Calculated properties

DFT (PBEsol) predicts that Mg3Au2Zn in Cmmm (-1% uniaxial strain along [010]) has an energy difference ΔE with respect to the unstrained lattice of 0.588 meV atom⁻¹ and a stress along the uniaxial loading direction (positive for tension) of -0.910 GPa.
DFT (PBEsol) gives trigonal CrVZrN<sub>3</sub> in #156 a mean atomic volume of 9.6 Å³ per atom.
r²SCAN+D3(BJ) gives monoclinic SnPt<sub>4</sub>S<sub>10</sub> in #12 (at 4.5 GPa) a mean atomic volume of 17.7 Å³ per atom.
DFT (PBEsol) gives rhombohedral Cr<sub>5</sub>Ga<sub>2</sub>C<sub>3</sub> in #166 a formation energy from the elements of -0.16 eV/atom.
HSE06 hybrid DFT predicts that trigonal GaAl<sub>2</sub>P<sub>3</sub> in #156 (+1.6% uniaxial strain along [0001]) has a theoretical band gap E<sub>g</sub> of 2.25 eV.
MACE-MPA-0+D3(BJ) (machine-learned potential) predicts that rhombohedral ordered PbBeS<sub>1.5</sub>Se<sub>0.5</sub> in #160 (remark: doubtful: it relaxed to a cell whose proportions differ from the given one's by over 8%) has a formation energy from the elements of -0.50 eV/atom.
HSE06 hybrid DFT gives cubic In<sub>7</sub>Te in #225 (-0.75% uniaxial strain along [110]) (remark: doubtful: the k-mesh, or the interpolation on it, may be too coarse) a mean atomic volume of 28.2 Å³ per atom.
DFT (PBEsol) predicts that tetragonal ordered Cd<sub>0.75</sub>Zn<sub>0.25</sub>S<sub>0.75</sub>Se<sub>0.25</sub> in #123 has a reflectivity at 589 nm of 32.40 %, a refractive index at 589 nm of 3.632, a k (589 nm) of 0.188, a refractive index at 193 nm of 1.317 and a k (193 nm) of 1.992.